Simulation summary

Formula, System, Theory, Remark, Result
NHN* dissociation to NH* + N* at the (321) surface of molybdenum, -, optB88-vdW//rev-vdW-DF2, the same calculation in rev-vdW-DF2 missed its lab check, activation barrier relative to the adsorbed reactant 0.11 eV
the reaction CH2CHCHCO* → CHCHCHCO* + H* on Ru(0001), -, RPBE//rev-vdW-DF2, -, activation barrier relative to the adsorbed reactant 0.51 eV; ETS − E(gas-phase reactant) -1.25 eV
CHC(O)CHC(C)O* dissociation to CC(O)CHC(C)O* + H* at the (211) surface of rhodium, -, optB88-vdW//rev-vdW-DF2, the same calculation in rev-vdW-DF2 missed its lab check, activation barrier relative to the adsorbed reactant 0.62 eV
reaction Ir(MeCp)(chd)* → Ir(cyclo[CH2CHCHCHCHCH])(MeCp)* + H* on Ir(111) precovered with 1.2 (MeCp) per nm², "1.61 nm² cell, chd: 1,3-cyclohexadiene", rev-vdW-DF2, this method missed its lab check on clean surfaces' barriers, activation barrier relative to the adsorbed reactant 0.51 eV